Q: What does SevenNet-l3i5 (machine-learned potential) give for FeCo₆ (Cmcm, no. 63) (remark: without LO-TO splitting)?
A: The highest-frequency Γ mode without LO–TO splitting is 374 1/cm.

Q: What does optB88-vdW give for In2AsSb (P3m1) (at 3 GPa) (remark: without LO-TO splitting)?
A: The highest-frequency Γ mode without LO–TO splitting is 211 1/cm.

Task: estimate the PET-MAD-S 1.6 (machine-learned potential) result for SrHgCl₃ (R3c, no. 161) (remark: without LO-TO splitting).
Answer: highest-frequency Γ mode without LO–TO splitting 223 1/cm

Q: What does PET-MAD-S 1.6 (machine-learned potential) give for B2 YZn (+1% biaxial strain in the (111) plane) (remark: without LO-TO splitting)?
A: The highest-frequency Γ mode without LO–TO splitting is 146 1/cm.

Q: What does PET-OMAD-S (machine-learned potential) give for cubic sodium selenoantimonate (I4̄3m, no. 217) (remark: without LO-TO splitting)?
A: The highest-frequency Γ mode without LO–TO splitting is 244 1/cm.

Q: What does PET-MAD-S 1.6 (machine-learned potential) give for In₃Al₃P₂Sb₄ (P3m1, no. 156) (remark: without LO-TO splitting)?
A: The highest-frequency Γ mode without LO–TO splitting is 419 1/cm.

Task: estimate the PBE+D3(BJ) result for InGaS₂ (R3m, no. 160) (+2% biaxial strain in the (0001) plane) (remark: without LO-TO splitting).
Answer: highest-frequency Γ mode without LO–TO splitting 311 1/cm

Q: What does PET-OMat-S+D3(BJ) (machine-learned potential) give for an atomically thin sheet of boron phosphide (BP) (remark: without LO-TO splitting)?
A: The highest-frequency Γ mode without LO–TO splitting is 962 1/cm.

Task: estimate the GGA-PBE result for NaMgSb (P4/nmm, no. 129) (-1.2% biaxial strain in the (001) plane) (remark: without LO-TO splitting).
Answer: highest-frequency Γ mode without LO–TO splitting 279 1/cm

Q: What does GFN1-xTB (tight binding) give for SiSn (I4̄m2, no. 119) (remark: without LO-TO splitting)?
A: The highest-frequency Γ mode without LO–TO splitting is 414 1/cm.

Task: estimate the MACE-MPA-0 (machine-learned potential) result for cubic elpasolite Cs₂NaFeF₆ (remark: without LO-TO splitting).
Answer: highest-frequency Γ mode without LO–TO splitting 432 1/cm

Q: What does MACE-MPA-0 (machine-learned potential) give for Cu3In2ScO6 (C2/m) (remark: without LO-TO splitting)?
A: The highest-frequency Γ mode without LO–TO splitting is 651 1/cm.